r2SCAN run on Cu₂Ba in I4₁/amd finished: ρλ along the worst axis = 26.0 ×10⁻¹⁶ Ω m²